First-principles data

Crystal, Symmetry, System, Theory, Remark, Calculated band gap [eV]
TiMoN2, P-3m1, -, PBEsol, -, 0.00
InGaAl8As8Sb2, C2, -, B1WC, -, 1.55
CsCuAs(010) surface, C2/m, thickness t = 6.2 Å, vdW-DF-cx, doubtful: the gap is so narrow that the bands may be crossed or inverted, 0.08
ZrNiCuAl, P-6m2, "(11-20) surface, 4.1 Å film", HSE06, -, 0.00